DFT results

rev-vdW-DF2 run on atomic B adsorbed on Mo(110) precovered with 23.2 B per nm², 1.12 nm² cell finished: net Bader charge on the adsorbate = 0.04 e, work function change on adsorption = -0.29 eV, highest harmonic wavenumber of the adsorbate = 665 cm-1
r²SCAN+rVV10 run on EtI adsorbed on bare Co(0001), molecularly adsorbed at 1.19 per nm² (remark: at best metastable, as a reacted form is lower in r2SCAN+rVV10) finished: net Bader charge on the adsorbate = 0.05 e, work function change on adsorption = -1.33 eV, magnitude of the adsorbate's Hirshfeld spin moment = 0.05 μB
r²SCAN+rVV10 run on CH3F/cubic TaN(100) adsorption system (bare surface, distorted), molecularly adsorbed at 0.65 per nm² (remark: the thin slab distorts; the surface is metastable, as it has a lower form; at best metastable, as a reacted form is lower in r2SCAN+rVV10) finished: net Bader charge on the adsorbate = -0.02 e, work function change on adsorption = -0.46 eV
rev-vdW-DF2 run on CHCHCCHCHC adsorbed on W(110) finished: net Bader charge on the adsorbate = -2.45 e, work function change on adsorption (one adsorbate per 1.14 nm²) = -0.52 eV, highest harmonic wavenumber of the adsorbate = 3040 cm-1
r²SCAN+rVV10 run on ZrCp(NMe2)3 adsorbed on hydroxylated α-Al2O3(0001), with 15.3 bridging OH per nm², molecularly adsorbed at 0.73 per nm² finished: net Bader charge on the adsorbate = 0.03 e, vacuum level shift on adsorption = 0.23 eV
r²SCAN+rVV10 run on Sn(NMe2)4 adsorbed on a free sheet of graphene, molecularly adsorbed at 0.77 per nm² finished: net Bader charge on the adsorbate = 0.01 e, work function change on adsorption = -0.20 eV
r²SCAN+rVV10 run on NH3 on the bare TiN(100) surface, molecularly adsorbed at 0.86 per nm² (remark: the program warned about an electronic state) finished: net Bader charge on the adsorbate = 0.04 e, work function change on adsorption = -0.54 eV
r²SCAN+rVV10 run on InMe3 adsorbed on hydroxylated bixbyite Y2O3(111), with 3.1 bridging OH per nm², molecularly adsorbed at 0.52 per nm² finished: net Bader charge on the adsorbate = -0.14 e, vacuum level shift on adsorption = 0.36 eV